Calculated properties

optB88-vdW//rev-vdW-DF2 gives the dissociation of adsorbed TiF3 into adsorbed TiF2 and F on Si/Ti-terminated C54 TiSi2(131) (a < b < c setting) (remark: the same calculation in rev-vdW-DF2 missed its lab check) an activation barrier from the adsorbed reactant of 1.03 eV. r2SCAN meta-GGA gives an In atom (with a share of the trapped electrons; neighbours O at 2.15, 2.17, 2.29 and 2.44 Å; nearest metal Zn at 2.75 Å; 3.81 Å from the defect) at interstitial H (charge -1; as a hydroxyl; nearest metals Zn at 2.4 Å, Ga at 2.4 Å, Ga at 2.5 Å, Ga at 2.7 Å and In at 2.9 Å) in amorphous In-Ga-Zn oxide (In:Ga:Zn = 3:2:1) (remark: not checked against measurements; a learned potential made the glass; metals trap two of the electrons, and in HSE06 such forms are almost never as stable as charge +1; includes a lasting rearrangement of the glass; without the cell's charged background, about 0.2 eV higher per unit of positive charge; with the core hole its sign may differ) an initial-state In 1s binding-energy shift (relative to its element's mean in the defect-free film) of 0.63 eV and an initial-state In 1s binding-energy shift (relative to the same atom without the defect) of 0.45 eV. HSE06 ΔSCF on r2SCAN+rVV10 geometries gives a surface Si atom (bonded to 3 N, and to N of the adsorbate; 0.2 Å below the adsorbate-free surface's top heavy atom; one of 2 alike) beside reacted SiH2(NHtBu)2 (split into C8H19N2Si (on N and Si), H (on Si) and 2 × H (on N)) on bare (0001)-oriented β-Si3N4 surface (θ = 0.67 nm⁻²) (remark: its lab check passed, but had no case like this; the surface is metastable, as it has a lower form; other products may be lower) a core-level Si 2p3/2 binding energy (from the vacuum level of the adsorbate-free surface, calibrated to one measured line) of 107.14 eV and a core-level Si 2p3/2 binding-energy shift (relative to the substrate's own line) of 0.33 eV. LAK on r2SCAN geometries gives an O atom (bonded to 3 Ga and 1 Zn; 2.88 Å from the defect) at interstitial H (charge -1; as H on metal; nearest metals Ga at 1.6 Å, Ga at 2.1 Å, In at 3.1 Å, Ga at 3.3 Å and Ga at 3.4 Å) in amorphous mixed oxide of indium, gallium and zinc in the atomic proportions 1:4:1 (remark: such values missed their lab check; a learned potential made the glass; usually not the lowest form at this charge; includes a lasting rearrangement of the glass) a quadrupole coupling C_Q of ¹⁷O of 2.73 MHz. B3LYP-D4/C-PCM gives the third intermediate in the aqueous cleavage of the Si-O bond of SiF3-OSn(OH)3 (a cluster model of a silicate of Sn) by HF (3 further explicit waters, etchant at 1 mol/L, associative path; at this point: adduct) a Si-O distance (bond to the leaving group) of 1.819 Å. HISS gives an O vacancy near the interface in HfO2/SiO2/Si(001) (d = 0.8 Å into a-SiO2 from the second SiO2–HfO2 interface (#3), site coordinated by 2 Hf and 1 Si) (remark: one site in one model; a metastable level in HSE06; not converged with the cell's size; the same calculation in HSE06 missed its lab check) a transition level above valence band of Si (+2/+1) of 0.61 eV. rev-vdW-DF2//r2SCAN+rVV10 predicts that the reaction InCH3(g) + H* → InH(CH3)* (insertion in a surface bond) at a surface Al atom on hydrogen-covered AlN(0001) (H on 3 of every 4 surface atoms, 1.00 nm² slab cell) (remark: not checked against measurements; a lower path may exist) has an activation barrier (from the adsorbed state) of 1.64 eV and a transition-state energy (relative to the separated reactants) of -0.74 eV. DFT (PBEsol) gives a single W adatom on the Cu_0.75Mo_0.25 top layer of Cu(111) (remark: the same calculation in r2SCAN+rVV10 missed its lab check on metal adatoms; the added element's arrangement is assumed; one such structure, met by chance) an adsorption energy from the free atom, once it has entered or rearranged the surface of -7.398 eV. r2SCAN meta-GGA predicts that substitutional Sc on the Si site in β-SiC (N↑ − N↓ equivalent to 1 μB at q = 0 and 0 μB at q = -1) (remark: from an extrapolated curve; such barriers missed their lab check, and real ones can be far lower) has a Marcus capture barrier (electron capture at charge 0) of 0.81 eV, a classical capture barrier from the configuration-coordinate curves (hole capture at charge -1) of 0.00 eV and a Marcus capture barrier (hole capture at charge -1) of 0.00 eV. CCSD(T)//ωB97X-D3(BJ) gives the gas-phase dissociative electron attachment e⁻ + InMe2(SiCl3) → InMe2 + SiCl3⁻ (remark: not checked against measurements) a thermochemical threshold energy at 0 K of -0.07 eV. r2SCAN molecular dynamics gives a lattice W atom given an initial recoil energy in WS2 (2H, struck atom bonded to 6 S, 150-atom supercell, T = 0 K, r2SCAN+rVV10 lattice, kick direction near 3° off [10-10], 65° from pointing at a bonded neighbour, straight-line path 1.4 Å from the W atom 2.8 Å in front, one run after a 35.7 eV kick) a kinetic energy of the struck atom (at 8.59 fs) of 32.64 eV, a kinetic energy of the struck atom (at 12.48 fs) of 30.00 eV, a kinetic energy of the struck atom (at 18.64 fs) of 25.92 eV, a kinetic energy of the struck atom (at 27.71 fs) of 18.63 eV, a kinetic energy of the struck atom (at 43.44 fs) of 5.12 eV and a kinetic energy of the struck atom (at 62.55 fs) of 0.63 eV. HSE06 hybrid DFT gives an O vacancy near the interface in ZrO2/SiO2/Si(001) (2.3 Å on the a-SiO2 side of interface 3, the second one between SiO2 and ZrO2, site bonded to 2 Si atoms) (remark: one site in one model; includes a wider rearrangement of the stack; not converged with the cell's size; this method missed its lab check) an effective correlation energy U (charge +1) of -1.95 eV. transition-state theory on HSE06-D3(BJ)//r2SCAN+rVV10 predicts that the reaction O-H* + Ti(OiPr)4 → O-Ti(OiPr)3* + iPrOH (first ligand exchange) on chlorinated α-Al2O3(0001), with 5.1 terminal Cl and 5.1 bridging OH per nm² (1.37 nm² cell) (remark: r2SCAN+rVV10 missed its lab check on barriers; a higher saddle may lie on the way; a lower path may exist; the saddle covers only a later part of the step) has a log10 of the rate constant of crossing the barrier in s⁻¹ (from an intermediate, 100 °C) of -33.8, a log10 of the rate constant of crossing the barrier in s⁻¹ (from an intermediate, 200 °C) of -23.8, a log10 of the rate constant of crossing the barrier in s⁻¹ (from an intermediate, 300 °C) of -17.3 and a log10 of the rate constant of crossing the barrier in s⁻¹ (from an intermediate, 400 °C) of -12.7. r2SCAN meta-GGA predicts that an O atom (bonded to 3 Ga; 3.40 Å from the defect) at interstitial H (charge +1; as a hydroxyl; nearest metals Ga at 2.3 Å, Ga at 2.5 Å, Ga at 2.7 Å, In at 2.9 Å and In at 3.1 Å) in In-Ga-O in the amorphous phase (In:Ga at. ratio 1:5) (remark: such values missed their lab check; a learned potential made the glass) has a quadrupole coupling C_Q of ¹⁷O of 6.32 MHz and a field-gradient asymmetry η of 0.56. rev-vdW-DF2 gives an ordered monolayer of the phosphonic acid C8H19O3P (R-PO(OH)2 → RPO3H* + H*, R = octyl, H* on a surface anion) on bare tetragonal SrTiO3(001), SrO-ended (3-molecule cell, 4.95 molecules/nm²) (remark: this kind of calculation missed its lab check; such changes were mostly too negative) a change in work function on coating (the step in the vacuum level, with no band bending) of 1.72 eV. r2SCAN+rVV10//rev-vdW-DF2 predicts that SiF3 on the (111) surface of platinum (remark: the same calculation in rev-vdW-DF2 missed its lab check) has a formation energy (against HF(g), SiH4(g) and H2(g)) of -5.67 eV. transition-state theory on HSE06-D3(BJ)//r2SCAN+rVV10 gives the ligand transfer F* + BCl3 → Cl* + BFCl2, which hands Cl to a top Al atom (originally bonded to 5 F) on α-AlF3 (11-20) (1.39 nm^2 surface supercell) (remark: r2SCAN+rVV10 missed its lab check on barriers; a lower path may exist; the products lie above the transition state) a log10 of the rate constant of crossing the barrier in s⁻¹ (from the adsorbed state, 150 °C) of 9.5, a log10 of the rate constant of crossing the barrier in s⁻¹ (from the adsorbed state, 250 °C) of 10.3 and a log10 of the rate constant of crossing the barrier in s⁻¹ (from the adsorbed state, 350 °C) of 10.9. HSE06 hybrid DFT gives a pair made of H at an interstitial site and substitutional W on the Hf site in HfZrO4 (#7) (N↑ − N↓ equivalent to 0 μB at q = +3 and 1 μB at q = +2) (remark: the pair isn't bound at some charges; such values missed their lab check) an emission width at 0 K (electron capture at charge +3) of 0.51 eV. DD-r2SCAN predicts that a pair made of a Si-on-Hf antisite defect and substitutional La on the Hf site in HfSiO4 (#141) (ground-state configuration in each charge state) (remark: not checked against measurements) has a transition level above valence band (-1/-2) of 6.32 eV, a pressure coefficient of the transition level's height above the valence band (-1/-2) of 77 meV/GPa and a pressure coefficient of the transition level's depth below the conduction band (-1/-2) of -52 meV/GPa. HISS gives interstitial H near the interfaces of Hf0.5Zr0.5O2 over SiO2 on Si(001) (0.7 Å into amorphous SiO2 from interface 2, the first SiO2/Hf0.5Zr0.5O2 interface, bonded to 1 O at charge +1 and to 1 Hf at charge -1) (remark: one site in one model; its depth differs with its charge; the same calculation in HSE06 missed its lab check) a transition level above valence band of Si (+1/-1) of 0.73 eV. RPBE//r2SCAN+rVV10 predicts that the etch step (*N)(*O)2Si(NH2) + HF(g) + HF(g) → (*N)(*O)2SiF + HF(g) + NH3(g) (HF replacing NH2, with a second HF as the proton's relay) on amorphous Si2N2O terminated with 1.7 NH2, 3.4 OH and 3.4 NH groups per nm² (attack on the 1.71 Å bond of the Si with pre-reaction bonds to O (1.63, 1.64 Å) and N (1.71, 1.72 Å), in a cell of 1.18 nm²) (remark: r2SCAN+rVV10 missed its lab check on barriers; a higher saddle may lie on the way; its edge-sharing tetrahedra may be unusually reactive; one patch of a glass that a learned potential made; one site of one small amorphous model; the saddle covers only a later part of the step; the surface is metastable, as it has a lower form) has an activation barrier (from the adsorbed state) of 0.49 eV, a transition-state energy (relative to the separated reactants) of -0.52 eV and an overall barrier (largest rise from any state to a later one, desorption included) of 0.52 eV. LAK on r2SCAN geometries gives an O atom (bonded to 1 In, 1 Ga and 2 Zn at 2.01 to 2.13 Å) in amorphous mixed oxide of indium, gallium and zinc in the atomic proportions 5:1:6 (pristine structure from quench run 5) (remark: such values missed their lab check; a learned potential made the glass) a quadrupole coupling C_Q of ¹⁷O of -1.76 MHz. HSE06 hybrid DFT predicts that substitutional As on the O site in cubic In2O3 (spin state with total moment 0 μB for defect charge +5 and 1 μB for defect charge +4, metastable form of the defect at charge +5) (remark: it has rearranged away from the named sites; one charge is never the lowest (negative U); an unsure charge correction; one vibration describes it poorly; the host also self-traps holes; such barriers missed their lab check, and real ones can be far lower) has a classical capture barrier from the configuration-coordinate curves (hole capture at charge +4) of 0.00 eV. r2SCAN on r2SCAN+rVV10 geometries gives a surface Hf atom (bonded to 5 O, and to O of the adsorbate; 1.1 Å below the adsorbate-free surface's top heavy atom) beside intact adsorbed CF3COOH on clean m-HfO2(-111) (θ = 0.76 nm⁻²) (remark: at best metastable, as a reacted form is lower; a bond of the surface opens) a Bader charge of Hf (ground state) of 2.62 e and a Bader charge of Hf (with the core hole, counting its charge) of 2.77 e.